Computed values

| Formula | Symmetry | Case | Theory | Remark | HSE06 valence band offset E_v(rutile TiO2) − E_v(material) [eV] | HSE06 minimum band offset relative to rutile TiO2 [eV] |
|---|---|---|---|---|---|---|
| ZnBeSi2N4 | Pc, #7 | (010) face, against: TiO2 | band alignment (HSE06, as a correction to r²SCAN+rVV10) | about 0.4 eV less on a face of like energy | -1.00 | -1.00 |